DFT results

When Mg on Si's site next to interstitial H in 4H-SiC (space group P63mc) (on the quasi-cubic site of Si, net spin 2 μB at charge +1 and 1 μB at charge 0, in a metastable form at charge +1) is calculated with DD-r²SCAN (remark: from an extrapolated curve; such barriers missed their lab check, and real ones can be far lower), the classical capture barrier from the configuration-coordinate curves (hole capture at charge 0) is 0.01 eV.

We ran hybrid DFT (HSE06) on Li on Ga's site next to interstitial H in beta-Ga2O3 (space group C2/m) (on the Ga site with 4 O neighbours at a mean 1.84 Å, net spin 1 μB at charge +2 and 2 μB at charge +1) (remark: the same atoms are lower as another defect; the carrier changes its orbital on the way; the host also self-traps holes; from an extrapolated curve; such barriers missed their lab check, and real ones can be far lower) and found that its classical capture barrier from the configuration-coordinate curves (hole capture at charge +1) is 0.71 eV.

When the H_i-v_O complex in baddeleyite-type hafnium oxide (on the O site with 4 Hf neighbours at a mean 2.20 Å, net spin 0 μB at charge -1 and 1 μB at charge -2) is calculated with DD-r²SCAN (remark: such barriers missed their lab check, and real ones can be far lower), the classical capture barrier from the configuration-coordinate curves (electron capture at charge -1) is 0.00 eV and the Marcus capture barrier (electron capture at charge -1) is 0.01 eV.

When interstitial H next to interstitial O in bixbyite In2O3 (space group Ia-3) (net spin 1 μB at charge 0 and 0 μB at charge -1) is calculated with hybrid DFT (HSE06) (remark: one charge is never the lowest (negative U); such barriers missed their lab check, and real ones can be far lower), the classical capture barrier from the configuration-coordinate curves (electron capture at charge 0) is 0.02 eV and the Marcus capture barrier (electron capture at charge 0) is 0.01 eV.